Compound  Space group  Functional  Computed electronic band gap [eV]
In3Al2As4Sb  Imm2  HISS+SOC  1.21